Computed values

OCH3 on clean Cu(111), intact molecule, surface coverage 1.14 nm^-2 by vdW-DF2 → shortest bond from adsorbate O to surface Cu 2.08 Å